Calculated properties

- Nb0.25V0.75 [Im-3m], disordered solid solution: r2SCAN meta-GGA average first-neighbour Nb–Nb interatomic distance 2.74 Å, average nearest-neighbor distance d(Nb–V) 2.70 Å, average first-neighbour V–V interatomic distance 2.63 Å